Simulation summary

An ordered monolayer of the phosphonic acid C6H7O3P (R-PO(OH)2 → RPO3H* + ½ H2, R = phenyl) on bare (111)-oriented platinum surface (grafting density 4.28 molecules/nm², 2 per simulation cell) was studied in rev-vdW-DF2, where its ⟨N_bonds⟩ (molecule–surface) equals 2 per molecule and its mean bonding distance between oxygen in the molecule and platinum in the surface equals 2.17 Å.

Within PBEsol ΔSCF on r2SCAN+rVV10 geometries, a Mo atom (bonded to 2 O and 2 Cl, and to O of the surface) of intact adsorbed MoO2Cl2 on clean wz-ZnO(10-10) surface (coverage = 0.75/nm2) (remark: not checked against measurements; partly dissociated, with a bond stretched by over 18%; at best metastable, as a reacted form is lower; less sure, as electrons probably drifted into a level that the hole pulls down; less sure for a transition metal in a compound) is found to have a Mo 3d5/2 binding energy minus that of Mo coordinated by 2 O and 2 Cl in gas-phase MoO2Cl2 of -2.11 eV.

GaN (0001) slab carrying 0.75 F per top Ga plus 7.6 adsorbed HF per nm² (surface unit cell of 1.05 nm²) was studied in r2SCAN+rVV10 (remark: a rebuilt layer, which a real surface needn't reach; the polar slab has an unscreened field), where its mean Bader charge before modification of surface F bonded to 1 H of the added atoms equals -0.75 e and its mean Bader charge of surface F bonded to 1 added H, after modification equals -0.77 e.

an intermediate of the gas-phase reaction RuCp2 + Si(NH2)(OSiH3)3 → Ru(NH2)Cp + Si(OSiH3)3(cyclo[CHCHCHCHCH]) (singlet, with both the old and the new bonds; second reactant: a molecular model of an amino group on oxide; surface modeled: silicon oxynitride) was studied in ωB97M-V//ωB97X-D3(BJ) (remark: not checked against measurements), where its relative enthalpy at 298 K (vs. separated reactants) equals 172.7 kJ mol⁻¹.

Within r2SCAN+rVV10, orthorhombic antipolar ZrO2 (space group No. 61, Pbca) containing thulium on 18.8% of its cation sites and charge-balancing oxygen vacancies on 4.69% of its O sites (relaxed lattice parameters and positions (zero stress), one Zr26Tm6O61 SQS, no configurational averaging) (remark: a more distorted form of the stress-free antipolar phase is lower) is found to have a cell volume per cation of 34.41 Å3.

Oxygen atoms inserted at random interstitial positions in titanium disilicide (Cmcm, #63) (12.1 per 100 lattice sites, begun on the site that a later DFT search found) was studied in r2SCAN on PBEsol geometries, where its density of states at the Fermi level equals 0.33 states/(eV atom).

Within r2SCAN on HSE06 geometries, vanadium replacing silicon complexed with a vacant carbon site in 4H-silicon carbide (4H polytype, charge -2, spin 1/2, on the hexagonal site of C and the quasi-cubic site of Si, about Cs symmetry, nucleus: C with 4 Si at 1.88 to 1.91 Å, 2.85 Å from the atom with the most spin) (remark: in a test radical the isotropic part was over 25% off the all-electron value) is found to have a carbon-13 contact hyperfine coupling of -11.2 MHz and an anisotropic ¹³C HFC A_aniso (A∥ = A_iso + 2A_aniso) of -0.71 MHz.

P21/c Hf0.5Zr0.5O2 with 12.5% of the cations replaced by Eu, charge-balanced by O vacancies at 3.12% site concentration (relaxed lattice parameters and positions (zero stress), one Hf14Zr14Eu4O62 SQS, no configurational averaging) was studied in DFT-PBEsol (remark: not checked against measurements), where its relative energy with respect to the ferroelectric Pca2_1 phase equals -25.3 meV per formula unit.

Within PBEsol + non-self-consistent spin-orbit coupling on rescaled r2SCAN geometries, an isolated 0.68 nm thick (100) slab of hafnium mononitride (Fm-3m, #225) (at 300 K, for charge transport in the [011] direction in a slab of 3 atomic planes) (remark: not checked against measurements) is found to have a ballistic Landauer conductance per unit width at μ − EF = -0.2 eV of 6.83 G₀/nm, a ballistic Landauer conductance per unit width at μ − EF = -0.1 eV of 7.41 G₀/nm, a ballistic Landauer conductance per unit width at μ − EF = +0.1 eV of 8.07 G₀/nm and a ballistic Landauer conductance per unit width at μ − EF = +0.2 eV of 8.35 G₀/nm.

Within r2SCAN with half a core hole, an O atom (neighbours In at 2.11 Å (which has 5 O), In at 2.19 Å (6 O), In at 2.31 Å (6 O), In at 2.34 Å (6 O), In at 2.62 Å (6 O); 2.44 Å from the defect) at an O vacancy (charge +2; the missing O was bonded to 3 In; nearest metals In at 2.2 Å, In at 2.3 Å, In at 2.4 Å, In at 3.1 Å and In at 3.2 Å) in amorphous In2O3 (1 eV broadening, energy scale calibrated to ZnO's measured peak) (remark: such values missed their lab check; a learned potential made the glass) is found to have a photon energy at which the O K-edge absorption cross section first reaches 0.25 Mb of 531.44 eV, an intensity-weighted mean energy of the O K-edge absorption (528–548 eV) of 538.14 eV, an energy of the 1st of 3 peaks in the oxygen K-edge X-ray absorption spectrum of 533.7 eV, a position of the 2nd of 3 oxygen K-edge absorption peaks of 538.6 eV and an O K-edge photoabsorption peak location (no. 3 of 3) of 542.9 eV.

The carbon interstitial complexed with a vacant aluminum site in Mo3Al8 (C2/m, #12) (Al vacancy on Wyckoff 4i, NN Al at 2.68 Å, β = 101°) was studied in PBEsol + defect scattering theory (remark: not checked against measurements; only the initial slope, as a whole at.% may add far less; may not be converged with the cell's size; it's magnetic in only some functionals; may not be converged with the k-points), where its average residual resistivity per at.% over crystal directions, dilute limit equals 5090 μΩ cm per at.%.

Within r2SCAN+rVV10, K on In's site in zinc-blende InSb (F-43m) is found to have a nearest-neighbour distance dNN of K (neighbour: Sb), charge 0 of 3.19 Å and a magnitude of the K displacement from its lattice site for defect charge 0 of 1.64 Å.

Within DFT-HSE06, the nickel interstitial in 2H-molybdenum ditelluride (P63/mmc, #194) (remark: a lower state may be missing; a charge may not be stable; this method missed its lab check) is found to have a lowest stable net charge of -1 e.

The removal of one surface atom as SiBr2(g) on clean adatom/rest-atom reconstructed Si(111)-(2×2) after uptake of 3.9 HBr/nm² (surface unit cell of 1.53 nm²) was studied in rev-vdW-DF2//r2SCAN+rVV10 (remark: not checked against measurements; a rebuilt layer, which a real surface needn't reach; an upper bound), where its lowest removal energy found among the sites, with any ligands supplied by the surface equals 3.92 eV.

the third intermediate in the aqueous cleavage of the Si-N bond of Si(OH)F2-NHSiH3 (a cluster model of silicon nitride) by HF2⁻ with NH4⁺ (3 further explicit waters, etchant at 1 mol/L, its parts already together, associative path; at this point: adduct) was studied in B3LYP-D4/C-PCM, where its Si(central)–N(leaving) bond length equals 1.952 Å.

Within rev-vdW-DF2, a GaS multilayer of 3 layers with stacking sequence AbbA, BccB, CbbC (stacking listed bottom to top, anions in uppercase) (remark: not checked against measurements; this method probably binds layers somewhat too strongly) is found to have a binding energy per interface between layers of 15.81 meV Å⁻².

Within harmonic transition-state theory on RPBE//rev-vdW-DF2, the elementary step Rh(1,5-cyclooctadiene)(cyclopentadienyl)* → Rh(cyclo[CCHCHCHCH])(1,5-cyclooctadiene)* + H* over Rh(100) (cod: 1,5-cyclooctadiene) is found to have a 200 °C forward rate constant, log10(k/s⁻¹) of 4.9, a 300 °C forward rate constant, log10(k/s⁻¹) of 6.3, a 400 °C forward rate constant, log10(k/s⁻¹) of 7.2 and a log10 of the probability of reaction per surface impingement from the gas at 300 °C of -8.9.

Sn at the Σ7(321)[-111] symmetric tilt GB in bcc Mo (replacing Mo, 2.69 solute atoms per nm²) was studied in DFT-r2SCAN, where its minimum Sn-Mo distance equals 2.77 Å, its net Bader charge of the Sn solute atom equals -0.18 e and its grain boundary expansion relative to the clean boundary, measured along the boundary normal equals 0.12 Å.

Within transition-state theory with Eckart tunneling on ωB97M-V//ωB97X-D3(BJ), the gas-phase protolysis Si(CH3)3(N(CH3)2) + CH3CH2OH → Si(CH3)2(N(CH3)2)(OCH2CH3) + CH4 (remark: this method missed its lab check on rates) is found to have a high-pressure-limit log₁₀(reaction efficiency per collision) at 100 °C of -30.7, a high-pressure-limit log₁₀(reaction efficiency per collision) at 200 °C of -25.6, a high-pressure-limit log₁₀(reaction efficiency per collision) at 300 °C of -22.3 and a high-pressure-limit log₁₀(reaction efficiency per collision) at 400 °C of -19.9.

Calcium replacing aluminum complexed with lithium replacing aluminum in aluminum nitride (charge 0, spin 1/2, about C1 symmetry, nucleus: N with 4 Al at 1.86 to 1.90 Å, 2.84 Å from the atom with the most spin) was studied in r2SCAN on HSE06 geometries, where its ¹⁴N nuclear quadrupole coupling constant equals 0.19 MHz and its integrated spin magnetization in the atom's Voronoi volume equals 0.028 electrons.

Lead replacing gallium in β-gallia (C2/m, #12) (octahedrally coordinated Ga site, q = +1, defect density 1e20 cm⁻³, without phonon-carrier scattering) was studied in r2SCAN + T-matrix and Boltzmann transport (remark: this method missed its lab check on dopants that give free carriers), where its ⟨τph-def⁻¹⟩ at 1.5 THz (mass difference only) equals 2.7 ns⁻¹, its ⟨τph-def⁻¹⟩ at 2 THz (mass difference only) equals 17 ns⁻¹, its ⟨τph-def⁻¹⟩ at 3 THz (mass difference only) equals 100 ns⁻¹, its ⟨τph-def⁻¹⟩ at 4 THz (mass difference only) equals 53 ns⁻¹ and its ⟨τph-def⁻¹⟩ at 6 THz (mass difference only) equals 28 ns⁻¹.

Within r2SCAN-D4//ωB97X-D3(BJ), the product complex of the gas-phase ligand exchange MoO2(acac)2 + SiH2Cl2 → MoO2(acac)Cl + SiH2ClOC(CH3)(CHC(CH3)(O)) (singlet; acac: acetylacetonate) (remark: not checked against measurements) is found to have a relative enthalpy at 298 K (vs. separated reactants) of -25.6 kJ mol⁻¹.

Within a mean-field microkinetic model on r2SCAN+rVV10//rev-vdW-DF2 (worse than guessing on published processes), the thermal ALD cycle for NiAl on the Al-terminated (100) face of NiAl (first half-cycle Ni(Me-amd)2, second half-cycle Al(CH3)3) (doses: 10 Pa for 2 s then 100 Pa for 10 s, with 5 s purges, Me-amd: N,N'-dimethylacetamidinate) (remark: this model missed its lab check; growth from the precursor alone may be false; the precursor already loosens a ligand as it lands; the model has no sink for the precursor's carbon, so any that stays limits growth; no growth of NiAl, with solid C favoured; that may be false, as this functional puts deposition too far uphill; the co-reactant alone keeps depositing its own metal) is found to have a net Al GPC at 300 °C of 0.77 atoms/nm² and a net Ni GPC at 300 °C of 0.00 atoms/nm².

An In atom (neighbours O at 2.05, 2.11, 2.13, 2.13 and 2.64 Å; nearest metal In at 3.21 Å; 2.4 Å from the defect) at an O vacancy (charge +2; the missing O was bonded to 2 In, 1 Ga and 1 Zn; nearest metals In at 2.4 Å, In at 2.5 Å, Ga at 2.6 Å, Zn at 2.9 Å and Zn at 3.0 Å) in amorphous oxide with a metal composition of In:Ga:Zn = 3:2:1 was studied in LAK ΔSCF on r2SCAN geometries (remark: not checked against measurements; a learned potential made the glass; without the cell's charged background, about 0.2 eV higher per unit of positive charge), where its indium 3d core-level binding energy minus its mean value in the film without defects equals 0.42 eV.

The band of the Si-O stretch of OH bonded to Si (the lower in wavenumber of 2 such; one mode per cell) at the reacting site before the step O-H* + O-Hf(C5H5)(NMe2)2* → (O)2Hf(C5H5)(NMe2)* + HNMe2 (earlier: HfCp(NMe2)3 binds at O-H and loses NMe2 as HNMe2) on OH-terminated amorphous SiO2 (4.1 OH nm⁻²) (1.5 nm² supercell) was studied in DFT-PBEsol (remark: such values missed their lab check in r2SCAN+rVV10; one small patch, and a learned potential made the glass), where its wave number (harmonic) equals 907 cm^-1.

Within DFT-r2SCAN, a hydroxyl's H at interstitial H (charge -1; with two electrons trapped on metals) in amorphous InGaZnO4 of low density (4.75 g/cm³) (remark: such values missed their lab check, which had only other elements; a learned potential made the glass; some sites may ionize in a larger cell; some sites aren't minima in HSE06; some sites include a lasting rearrangement of the glass; most sites are probably less stable than at charge +1) is found to have a mean abs(C_Q) for ²H over the 7 sites whose O is coordinated to 1 In + 1 Zn of 0.260 MHz and a mean abs(C_Q) for ²H over the 4 sites whose O is coordinated to 1 In + 2 Zn of 0.293 MHz.

The reaction WF6 → WF5* + F* (dissociative adsorption) on monoclinic-phase HfO2(-111) with no adsorbates (surface cell area 1.31 nm²) was studied in transition-state theory on rev-vdW-DF2//r2SCAN+rVV10 (remark: r2SCAN+rVV10 missed its lab check on barriers), where its lg(k/s⁻¹), adsorbed state → TS, at 100 °C equals 9.4, its lg(k/s⁻¹), adsorbed state → TS, at 200 °C equals 10.1, its lg(k/s⁻¹), adsorbed state → TS, at 300 °C equals 10.6 and its lg(k/s⁻¹), adsorbed state → TS, at 400 °C equals 10.9.

an O vacancy near the interface of amorphous HfO2 on amorphous Al2O3 (3.0 Å into the amorphous HfO2 from interface 1, at a site bonded to 3 Hf) was studied in HISS (remark: one site in one model; a metastable level in HSE06; not converged with the cell's size; a lower structure may be missing; the same calculation in HSE06 missed its lab check), where its +2/+1 trap level above the valence band edge of amorphous HfO2 equals 4.81 eV.

Within DFT-r2SCAN, an isolated 2.96 nm thick (101) slab of HfAl3 (I4/mmm, #139) (tI8 D0₂₂ lattice, 33-layer slab cut 0.90 Å above the next Al layer, Al termination top and bottom, at 300 K, current parallel to [1-1-1]) (remark: not checked against measurements; partly reconstructed from the ideal cut) is found to have a ballistic Landauer conductance per unit width at μ − EF = -0.2 eV of 17.5 G₀/nm, a ballistic Landauer conductance per unit width at μ − EF = -0.1 eV of 16.2 G₀/nm, a ballistic Landauer conductance per unit width at μ − EF = +0.1 eV of 13.7 G₀/nm and a ballistic Landauer conductance per unit width at μ − EF = +0.2 eV of 12.4 G₀/nm.

EtSH adsorbed on zinc-blende ZnS(110), with one H2S for each top Zn, a third of them split into SH and H (coverage 0.82 per nm², reacted: its S on 1 Zn, H2S came loose from the slab, and in the surface 1 S-Zn bond opened) was studied in ωB97M-V//r2SCAN+rVV10 (remark: not checked against measurements; other products may be lower), where its reaction energy for chemisorption from the gas, with reaction at the surface (negative = exothermic) equals -0.63 eV.

Within r2SCAN molecular dynamics, the recoil ejection of W from the surface of initially clean W(110) with 3.5 O atoms added per nm² (kick along the outward normal to W, 10 W-W and 1 W-O bonds to the surface, 1.15 Å below the highest atom, 0.85 nm² cell at 0 K, one trajectory at 12.17 eV recoil) is found to have a force pulling the W atom back toward the surface at 15.54 fs of 4.10 eV/Å, a force pulling the W atom back toward the surface at 32.35 fs of 3.14 eV/Å, a force pulling the W atom back toward the surface at 47.31 fs of 3.47 eV/Å, a force pulling the W atom back toward the surface at 68.31 fs of 3.49 eV/Å, a force pulling the W atom back toward the surface at 89.31 fs of 2.95 eV/Å and a force pulling the W atom back toward the surface at 116.31 fs of 2.99 eV/Å.

Within DD-RSH-CAM + a hydrogenic model with r2SCAN's band mass, hafnium replacing antimony in BiSbTe3 (P2/m, #10) (ordered phase of the alloy) (remark: an unsure finite-size correction; spin-orbit coupling matters here, and is left out; less sure for a partly filled d or f shell; this method missed its lab check) is found to have an E(+1/0) - E_VBM of 0.47 eV and an E_CBM - E(+1/0) of 0.00 eV.